Q: What does DFT-PBEsol give for the (11-20) surface plane of Ru<sub>4</sub>Rh<sub>3</sub>Ni (P-6m2, no. 187) (slab thickness = 5.4 Å)?
A: The work function is 4.65 eV.